Computed values

compound	case	functional	remark	binding energy E_b of the carbon 1s level with respect to the vacuum level of the surface without adsorbates (calibrated to one measured line) [eV]
α-cristobalite SiO2(101) with 2.4 OSiMe3 and 2.4 OH per nm²	C atom (in CH2O2; bonded to H and 2 O, and to C of the surface) of reacted HCOOH (turned into C2H5O2 (with CH3 from the slab, on Si)), coverage 0.61 per nm²	HSE06 ΔSCF on r2SCAN+rVV10 geometries	its lab check passed, but had no case like this; one of several forms of this termination; other products may be lower	292.99